Computed values

La_Y in YPd5Te in P4/mmm (1/4 substitution) was studied in PBEsol, where its density of states within about 0.4 eV of the Fermi level equals 0.366 states/eV per atom.
Within r2SCAN, Co_Pt (site 2 of 5) in NbPt12Zn3 in P4/mmm (1/24 substitution) is found to have a density of states within about 0.4 eV of the Fermi level of 0.623 states/eV per atom, a spin polarisation near the Fermi level of -1.56 % and a largest spin moment on one atom of 2.271 μB.
Au substituting for Pt (next to 8 Nb and 4 Pt) in Nb2Pt3 in C2/m (1 in 21) was studied in PBEsol, where its substitution energy equals 0.9 eV.
Within vdW-DF-C09, V_Ca[0] (next to 5 Ag, 6 Ca and 3 Rh) in Ca4RhAg3 in R-3m (32-atom simulation cell, with respect to the elemental phases) (remark: doubtful: it includes the strain energy of another functional's geometry) is found to have a formation energy of 2.0 eV.
Within PBEsol, the (100) surface of WTiO4 in P21212 (9.3 Å film) is found to have an electron affinity of 5.1 eV.
Within HSE06, N_i[0] in Rh3Pt in Pm-3m (32-atom supercell) is found to have a density of states within about 0.4 eV of the Fermi level of 1.098 states/eV per atom.
Within PBEsol, a thin (010)-oriented layer of ScTiGe4 (≈9-Å-thick layer, indices in the ordered crystal's lattice basis) is found to have a computed band gap of 0.0 eV.
Si_Ge[0] in YIr6Ge3Si in P-6m2 (33-atom simulation cell, with respect to the elemental phases) was studied in PET-OMAD-S (machine-learned potential), where its formation energy equals -0.9 eV.
The (11-20) surface of O3-NaCoO2 in R-3m (4.3 Å film) was studied in r2SCAN (remark: doubtful: the run may have ended in a false, metastable or unconverged electronic or spin state), where its net magnetic moment equals 1.0 μB per atom.
Within PET-OMat-S (machine-learned potential), Sc4Hf4Co3IrCu4 in P-43m is found to have a bulk modulus of 126 GPa.
V6IrAu in Pm-3 was studied in PBEsol, where its density of states within about 0.4 eV of the Fermi level equals 1.065 states/eV per atom.
Si_C in Ti2TlC MAX phase (1/8 substitution) was studied in rSCAN, where its density of states within about 0.4 eV of the Fermi level equals 0.403 states/eV per atom.